Computed values

We ran r2SCAN meta-GGA on orthorhombic Ti-Nb compound Ti5Nb (Amm2) and found that its Ti 3d electron count per atom (filled states) is 2.9, its EF-referenced center of mass of the occupied Ti 3d partial DOS is -1.17 eV, its Nb 4d electron count per atom (filled states) is 4.5 and its EF-referenced center of mass of the occupied Nb 4d partial DOS is -1.62 eV.
We ran r2SCAN meta-GGA on monoclinic Al2La2Ge2C (C2/m) and found that its Ge 4p electron count per atom (filled states) is 3.1, its EF-referenced center of mass of the occupied Ge 4p partial DOS is -2.35 eV, its C 2p electron count per atom (filled states) is 3.5 and its EF-referenced center of mass of the occupied C 2p partial DOS is -2.65 eV.
When orthorhombic Co-Ni-Pt compound CoNiPt2 (Cmmm) is calculated with r2SCAN meta-GGA, the Co 3d electron count per atom (filled states) is 7.6, the EF-referenced center of mass of the occupied Co 3d partial DOS is -2.73 eV, the Ni 3d electron count per atom (filled states) is 8.7, the EF-referenced center of mass of the occupied Ni 3d partial DOS is -2.15 eV, the Pt 5d electron count per atom (filled states) is 9.0 and the EF-referenced center of mass of the occupied Pt 5d partial DOS is -3.76 eV.
We ran r2SCAN+rVV10 on monoclinic C4H16ClI5N8S4 (P21/c) and found that its C 2p electron count per atom (filled states) is 1.9, its VBM-referenced center of mass of the occupied C 2p partial DOS is -7.15 eV, its H 1s electron count per atom (filled states) is 0.5, its VBM-referenced center of mass of the occupied H 1s partial DOS is -8.82 eV, its N 2p electron count per atom (filled states) is 4.0 and its VBM-referenced center of mass of the occupied N 2p partial DOS is -6.75 eV.
We ran r2SCAN+rVV10 on monoclinic Tl5InCl6 (thallium indium chloride) (C2/m) and found that its Cl 3p electron count per atom (filled states) is 5.4 and its VBM-referenced center of mass of the occupied Cl 3p partial DOS is -2.68 eV.
We ran r2SCAN+rVV10 on CoTaTe4 (Pmn21) and found that its Co 3d electron count per atom (filled states) is 8.0, its EF-referenced center of mass of the occupied Co 3d partial DOS is -2.14 eV, its Ta 5d electron count per atom (filled states) is 4.1, its EF-referenced center of mass of the occupied Ta 5d partial DOS is -2.98 eV, its Te 5s electron count per atom (filled states) is 1.8 and its EF-referenced center of mass of the occupied Te 5s partial DOS is -11.73 eV.
When orthorhombic La-Pt-Al compound La3Pt4Al4 (Immm) is calculated with r2SCAN meta-GGA, the La 5d electron count per atom (filled states) is 2.2, the EF-referenced center of mass of the occupied La 5d partial DOS is -2.96 eV, the La 4f electron count per atom (filled states) is 0.2, the EF-referenced center of mass of the occupied La 4f partial DOS is -2.30 eV, the Pt 5d electron count per atom (filled states) is 9.0 and the EF-referenced center of mass of the occupied Pt 5d partial DOS is -3.69 eV.
When K2FeGeTe4 (I-42m) is calculated with r2SCAN+rVV10, the Ge 4p electron count per atom (filled states) is 2.4, the Te 5s electron count per atom (filled states) is 1.8, the VBM-referenced center of mass of the occupied Te 5s partial DOS is -10.97 eV, the Te 5p electron count per atom (filled states) is 4.7 and the VBM-referenced center of mass of the occupied Te 5p partial DOS is -2.39 eV.
We ran r2SCAN+rVV10 on triclinic C15H10Br4N2 (P-1) and found that its C 2p electron count per atom (filled states) is 2.7, its VBM-referenced center of mass of the occupied C 2p partial DOS is -5.25 eV, its H 1s electron count per atom (filled states) is 0.7, its VBM-referenced center of mass of the occupied H 1s partial DOS is -5.63 eV, its N 2p electron count per atom (filled states) is 2.9 and its VBM-referenced center of mass of the occupied N 2p partial DOS is -6.50 eV.
We ran r2SCAN meta-GGA on hexagonal Y-Zr compound YZr5 (P-62m) and found that its Y 4d electron count per atom (filled states) is 2.2, its EF-referenced center of mass of the occupied Y 4d partial DOS is -1.43 eV, its Zr 4d electron count per atom (filled states) is 3.1 and its EF-referenced center of mass of the occupied Zr 4d partial DOS is -1.32 eV.
When cubic Cs2TlGaCl6 (cesium thallium gallium chloride) (Fm-3m) is calculated with r2SCAN+rVV10, the Cs 5p electron count per atom (filled states) is 6.0, the VBM-referenced center of mass of the occupied Cs 5p partial DOS is -7.04 eV, the Tl 6s electron count per atom (filled states) is 1.9, the VBM-referenced center of mass of the occupied Tl 6s partial DOS is -3.10 eV, the Tl 6p electron count per atom (filled states) is 0.9 and the Ga 4s electron count per atom (filled states) is 0.9.
We ran r2SCAN meta-GGA on hexagonal ZrRuAs (zirconium ruthenium arsenide) (P-62m) and found that its As 4p electron count per atom (filled states) is 3.6 and its EF-referenced center of mass of the occupied As 4p partial DOS is -4.91 eV.
When tetragonal Ce8Gd2O19 (cerium gadolinium oxide) (P-4m2) is calculated with r2SCAN meta-GGA, the Gd 4f electron count per atom (filled states) is 7.1, the VBM-referenced center of mass of the occupied Gd 4f partial DOS is -2.20 eV, the O 2p electron count per atom (filled states) is 4.7 and the VBM-referenced center of mass of the occupied O 2p partial DOS is -1.70 eV.
When triclinic Ag3HgVO4 (silver mercury vanadium oxide) (P1) is calculated with r2SCAN+U, the Ag 4d electron count per atom (filled states) is 9.9, the VBM-referenced center of mass of the occupied Ag 4d partial DOS is -2.68 eV, the Hg 5d electron count per atom (filled states) is 9.9, the VBM-referenced center of mass of the occupied Hg 5d partial DOS is -6.12 eV, the V 3d electron count per atom (filled states) is 3.0 and the VBM-referenced center of mass of the occupied V 3d partial DOS is -4.08 eV.
We ran r2SCAN meta-GGA on Mg2Pd5InSi2 (P4/mbm) and found that its Si 3p electron count per atom (filled states) is 3.0 and its EF-referenced center of mass of the occupied Si 3p partial DOS is -4.40 eV.
We ran r2SCAN+rVV10 on BiCuP2Se6 (R-3) and found that its Se 4p electron count per atom (filled states) is 4.4 and its VBM-referenced center of mass of the occupied Se 4p partial DOS is -2.81 eV.